Calculated properties

| Formula | Space group | System | Functional | Remark | Result |
|---|---|---|---|---|---|
| Si2Cl6/Si(100) adsorption system, bare p(2×2) substrate with buckled dimers | - | adsorbed without dissociation, 0.85/nm² | rev-vdW-DF2//r2SCAN+rVV10 | the same calculation in r2SCAN+rVV10 missed its lab check; at best metastable, as a reacted form is lower in r2SCAN+rVV10 | E_slab+ads − E_slab − E_ads,free -1.17 eV |
| non-crystalline In–Ga–Zn oxide with [In]:[Ga]:[Zn] = 4:2:3 | - | O atom (bonded to 3 In; 3.66 Å from the defect) at interstitial H (charge -1; as a hydroxyl; nearest metals Ga at 2.2 Å, Zn at 2.2 Å, Ga at 2.5 Å, Zn at 2.6 Å and In at 3.1 Å) | r²SCAN | not checked against measurements; a learned potential made the glass; metals trap two of the electrons, and in HSE06 such forms are almost never as stable as charge +1; includes a lasting rearrangement of the glass; without the cell's charged background, about 0.2 eV higher per unit of positive charge; with the core hole its sign may differ | initial-state O 1s core-level shift (CLS) from the mean O binding energy in the defect-free film -0.36 eV; initial-state chemical shift of the O 1s XPS binding energy from the same atom's defect-free value 0.00 eV |
| gas-phase reaction Sn(nBu)Cl3 → SnHCl3 + C4H8 | - | C4H8: 1-butene | ωB97M-V//PBE0-D3(BJ) | not checked against measurements | ΔH‡ (298 K), one step 282.7 kJ mol⁻¹; G_TS − G_reactants at 298 K and 1 bar, single step 286 kJ mol⁻¹; G_TS − G_reactants at 500 K and 1 bar, single step 287 kJ mol⁻¹; G_TS − G_reactants at 700 K and 1 bar, single step 287 kJ mol⁻¹ |
| BaIn2 | Imma | r2SCAN structure, axes a < b < c | LAK + Boltzmann transport with a constant mean free path | the same calculation in r2SCAN missed its lab check | ordinary low-field Hall coefficient R_H for B ∥ a at 295 K (negative for electrons) 15.6 ×10⁻¹⁰ m³/C; ordinary Hall coefficient R_0 at 295 K in a weak field parallel to b (negative for electron-like carriers) 14.9 ×10⁻¹⁰ m³/C; ordinary weak-field Hall coefficient at 295 K with the field along the c axis (negative for electron-like carriers) 6.00 ×10⁻¹⁰ m³/C; orientation-averaged normal Hall coefficient at 295 K (low field, negative for n-type conduction) 12.2 ×10⁻¹⁰ m³/C |
| gas-phase reaction BEt3 → BHEt2 + C2H4 | - | - | transition-state theory on r2SCAN-D4//ωB97M-V | not checked against measurements; the saddle lies below the separated products | common logarithm of the unimolecular rate coefficient in the high-pressure limit (s⁻¹), 200 °C -2.6; common logarithm of the unimolecular rate coefficient in the high-pressure limit (s⁻¹), 300 °C 0.1; common logarithm of the unimolecular rate coefficient in the high-pressure limit (s⁻¹), 400 °C 2.0 |
| CaNiGe | P4/nmm | r2SCAN structure | GGA-PBEsol | - | product of bulk resistivity and electron mean free path for current along a, with constant mean free path 9.37 ×10⁻¹⁶ Ω m²; resistivity–mean free path product for transport along c, constant-λ approximation 27.3 ×10⁻¹⁶ Ω m²; ρ·λ (constant-MFP model, with ρ taken as 3/Tr σ) 12.0 ×10⁻¹⁶ Ω m² |
| a-Si3N4 with 4.3 NH2/nm² and 4.3 NH/nm² | - | reaction Hacac → acac* + H* (by O-H scission, opening one of the surface's Si-N bonds; Hacac = acetylacetone (enol)), lateral cell area: 1.16 nm² | ωB97M-V//r2SCAN+rVV10 | not checked against measurements; its edge-sharing tetrahedra may be unusually reactive; one patch of a glass that a learned potential made; the slab has a lower form | reaction energy before product desorption, relative to the separated reactants -0.80 eV |
| diethylzinc (DEZ) adsorbed on a bare Al(111) slab | - | coverage 0.91 per nm², reacted: split into ZnC2H5 (on Al) and C2H5 (on Al), 1 Zn-C bond opened | vdW-DF2 | the same calculation in r2SCAN+rVV10 missed its lab check; other products may be lower | adsorption energy with surface reaction, referenced to the gas-phase molecule (exothermic negative) -0.88 eV |
| SrSnO3 crystallized in a perovskite lattice | - | (001)-oriented film under -2% biaxial strain, space group P21/m, pseudocubic axes with a ≤ b, single domain, 0 K, constant strain | LDA | not checked against measurements | relative permittivity normal to the film between −1 and +1 MV/cm 17.0; field-induced polarization perpendicular to the film at 1 MV/cm 1.41 μC cm⁻²; energy stored per unit volume at a through-thickness field of 1 MV/cm 0.70 J/cm³ |
| N_O in amorphous In-Ga-Zn-O (In:Ga:Zn = 1:1:2) | - | original local environment of the O site: 2 In at 2.04 and 2.17 Å, 2 Zn at 2.07 and 2.10 Å | HISS | a learned potential made the glass; not checked against measurements, and a related check on crystals missed; a single hole may be bound too weakly; one site in one model | effective electron correlation energy (U) -0.03 eV |
| bare Ru(0001) surface | - | MoO2Cl2 adsorbed on a full inhibitor layer of acetylacetone (enol) (bound by Hacac → C5H7O2* + ½ H2; 2.5 per nm²), less one molecule per cell,, lateral cell area: 1.57 nm² | r2SCAN+rVV10 | - | minimum interatomic distance between O of the adsorbed molecule and Ru of the substrate surface 2.12 Å; minimum interatomic distance between Mo of the adsorbed molecule and Ru of the substrate surface 2.61 Å; elevation of the precursor's Mo above the highest non-hydrogen atom of the undisturbed layer -0.5 Å; net Bader charge on the adsorbed molecule -1.02 e |
| Al8Mo3 | C2/m | 0.2 at% Al above stoichiometry, axes chosen so that β = 101° | RPBE + transition-state theory with r2SCAN vibrations | the same calculation in r2SCAN missed its lab check on diffusion in compounds; a lower path may exist | -d ln D/d(1/k_BT) at 300 °C, D being the net-transport (not tracer) diffusivity of Al along b 3.11 eV; log10 of the mass-transport (non-tracer) diffusion coefficient of Al along the b axis in cm²/s at 100 °C -42.2; log10 of the mass-transport (non-tracer) diffusion coefficient of Al along the b axis in cm²/s at 300 °C -27.5; log10 of the mass-transport (non-tracer) diffusion coefficient of Al along the b axis in cm²/s at 400 °C -23.5 |
| gaseous Si(OMe)(OEt) | - | name: ethoxo(methoxo)silicon | ωB97M-V//ωB97X-D3(BJ) | - | contribution of silicon 3s atomic orbitals to the molecular orbital that loses an electron on vertical ionization 40 %; contribution of silicon 3p atomic orbitals to the molecular orbital that loses an electron on vertical ionization 28 %; contribution of oxygen 2p atomic orbitals to the molecular orbital that loses an electron on vertical ionization 22 %; contribution of carbon 2p atomic orbitals to the molecular orbital that loses an electron on vertical ionization 4 %; root-mean-square orbital radius r_rms of the electron removed by vertical ionization 1.6 Å |
| gaseous NbCl5 | - | name: niobium pentachloride | B2GP-PLYP-D3(BJ)//ωB97X-D3(BJ) | not checked against measurements | vertical ionization potential 11.20 eV; adiabatic IE 10.15 eV; electron affinity at the fixed neutral geometry 2.74 eV; adiabatic electron affinity (EA_a) 3.07 eV; first VDE of the corresponding monoanion 3.23 eV |
| fluorosilicate glass (SiOF) with 7 atomic percent fluorine (model composition Si36F8O68) | - | one H2O molecule, lowest-energy solute site in one amorphous cell, centred 2.63 Å from the nearest atom of the solute-free host, minimum solute–host separation r(H–O) = 2.01 Å | r2SCAN+rVV10 | not checked against measurements; the glass is a bond-switching model | E_sol (vs. free gas, < 0 if bound) -0.57 eV; change in zero-point energy on dissolution 0.08 eV |
| WO2(NH2)⁺ + NH2⁻ channel in the electron-impact ion-pair dissociation of gas-phase WO2(NH2)2 | - | - | B2GP-PLYP-D3(BJ)//ωB97X-D3(BJ) | not checked against measurements | thermochemical reaction threshold ΔE(0 K) 12.17 eV |